Computed values

crystal, symmetry, theory, result
tetragonal Sr2IrCu3Sn4, "P-4m2, #115", r²SCAN, interband contribution to ε2 at 0.5 eV 51; interband contribution to ε2 at 0.75 eV 47; interband contribution to ε2 at 1 eV 34; interband contribution to ε2 at 1.25 eV 34; interband contribution to ε2 at 1.5 eV 19; interband contribution to ε2 at 2 eV 9.6
orthorhombic YPdPtAg, "Pmmm, #47", r²SCAN, DOS at the Fermi level (SOC included) 0.17 per eV per atom
orthorhombic Zr2IrZn, "Amm2, #38", r²SCAN, hyperbolic window width 0.00 eV; average interband ε₂ between 800 and 2500 nm 51
hexagonal Th5Sn4, "P63/mcm, #193", r²SCAN, calculated Eg^SOC 0.00 eV